Simulation summary

Formula	Symmetry	Case	Method	Result
LiMgPdSn-type CrFeCoGa	-	-	DFT-PBEsol	density of states N(E) averaged over approximately E_F ± 0.2 eV 1.028 states/eV per atom; avg. Fermi velocity v_F 1.002 10⁵ m/s; DOS spin polarization near E_F 94.82 %; polycrystalline shear modulus in the Voigt-Reuss-Hill approximation 62.87 GPa; Hill-averaged Young's modulus 172.4 GPa; elastic tensor component C11 250.8 GPa
MgTlO6Br	P312	on the lattice of MgTlO6I	revTPSS	density of states N(E) averaged over approximately E_F ± 0.2 eV 0.515 states/eV per atom
BaFeO₃	#221	biaxially strained by -1.5% in the (001) plane	PBEsol+SOC	density of states N(E) averaged over approximately E_F ± 0.2 eV 0.231 states/eV per atom; maximum site-projected spin moment 2.766 μ_B; maximum magnitude of the site-projected orbital moment 0.024 μ_B
BaCuZn₃	#107	in the unit cell of BaPtZn₃	DFT (r2SCAN)	density of states N(E) averaged over approximately E_F ± 0.2 eV 0.586 states/eV per atom; unscreened plasma energy averaged over polarisation directions 4.759 eV; Drude ħω_p (ab-plane component) 5.107 eV; Drude plasma frequency for light polarized along c 3.972 eV; direction-averaged ρλ 13.81 10⁻¹⁶ Ω m²; basal-plane ρλ 11.92 10⁻¹⁶ Ω m²
Sc3As2S	Immm	at 15 GPa	hybrid DFT (HSE06)	density of states N(E) averaged over approximately E_F ± 0.2 eV 0.200 states/eV per atom
Ba₂Zn₃	#71	in the unit cell of Ca₂Zn₃	hybrid DFT (HSE06)	density of states N(E) averaged over approximately E_F ± 0.2 eV 0.420 states/eV per atom
Nb₂VAu	#40	-	DFT (r2SCAN)	density of states N(E) averaged over approximately E_F ± 0.2 eV 0.923 states/eV per atom; DOS spin polarization near E_F 32.92 %; maximum site-projected spin moment 1.367 μ_B
InBSb₂	#115	-	hybrid DFT (HSE06)	density of states N(E) averaged over approximately E_F ± 0.2 eV 0.032 states/eV per atom
CaZnIn₅	#123	-	DFT (r2SCAN)	density of states N(E) averaged over approximately E_F ± 0.2 eV 0.375 states/eV per atom
ZrNbBi	#139	-	DFT (r2SCAN)	density of states N(E) averaged over approximately E_F ± 0.2 eV 0.540 states/eV per atom
ZrPtZnIn	#216	-	DFT (LDA)	density of states N(E) averaged over approximately E_F ± 0.2 eV 0.422 states/eV per atom; avg. Fermi velocity v_F 5.575 10⁵ m/s
LaY₂Ga	#25	-	DFT-PBEsol	density of states N(E) averaged over approximately E_F ± 0.2 eV 1.378 states/eV per atom; avg. Fermi velocity v_F 1.999 10⁵ m/s; polycrystalline shear modulus in the Voigt-Reuss-Hill approximation 14.53 GPa; Hill-averaged Young's modulus 38.90 GPa; unscreened plasma energy averaged over polarisation directions 2.980 eV; direction-averaged ρλ 16.37 10⁻¹⁶ Ω m²
BaZnGe	#194	biaxially strained by +1.6% in the (0001) plane	rMGGAC	density of states N(E) averaged over approximately E_F ± 0.2 eV 0.126 states/eV per atom
Ta₃Ti₃Ge₂Si	#189	-	DFT (LDA)	density of states N(E) averaged over approximately E_F ± 0.2 eV 0.786 states/eV per atom
ZrCoNiSi2	I-4m2	+1% uniaxial strain along [001]	LAK	density of states N(E) averaged over approximately E_F ± 0.2 eV 0.357 states/eV per atom; DOS spin polarization near E_F 9.22 %; maximum site-projected spin moment 1.179 μ_B
ZrTi2S5Se	P3m1	-	rVV10	density of states N(E) averaged over approximately E_F ± 0.2 eV 0.167 states/eV per atom; polycrystalline shear modulus in the Voigt-Reuss-Hill approximation 25.23 GPa; Hill-averaged Young's modulus 62.56 GPa; elastic tensor component C11 128.3 GPa; elastic tensor component C12 29.11 GPa; elastic tensor component C13 12.12 GPa
SrMg4Sc	F-43m	+2.4% uniaxial strain along [110], other dimensions held	hybrid DFT (HSE06)	density of states N(E) averaged over approximately E_F ± 0.2 eV 0.596 states/eV per atom; strain-induced change in total energy 2.782 meV per atom; axial stress under uniaxial loading (tensile positive) 1.435 GPa
LiZrSe₂	#164	uniaxial [0001] strain of -1.5%	HSEsol	density of states N(E) averaged over approximately E_F ± 0.2 eV 0.341 states/eV per atom; avg. Fermi velocity v_F 6.127 10⁵ m/s; strain-induced change in total energy 1.199 meV per atom; axial stress under uniaxial loading (tensile positive) -1.394 GPa
Pt2Si	I4/mmm	+3.6% shear strain between [110] and [001]	r2SCAN+SOC	density of states N(E) averaged over approximately E_F ± 0.2 eV 0.256 states/eV per atom; avg. Fermi velocity v_F 9.666 10⁵ m/s; strain-induced change in total energy 3.847 meV per atom; τ_shear 2.282 GPa
NbMo₂C	#63	-	DFT (r2SCAN)	density of states N(E) averaged over approximately E_F ± 0.2 eV 0.570 states/eV per atom
LaSc₂Ga₂	#139	-	r2SCAN+rVV10	density of states N(E) averaged over approximately E_F ± 0.2 eV 0.687 states/eV per atom
Y₂AuIn	#123	-	hybrid DFT (HSE06)	density of states N(E) averaged over approximately E_F ± 0.2 eV 0.417 states/eV per atom
CaIrRhO₆	#149	-	hybrid DFT (HSE06)	density of states N(E) averaged over approximately E_F ± 0.2 eV 0.216 states/eV per atom; DOS spin polarization near E_F -100 %; maximum site-projected spin moment 1.193 μ_B
Au₂Ag₃	#166	-	rVV10	density of states N(E) averaged over approximately E_F ± 0.2 eV 0.274 states/eV per atom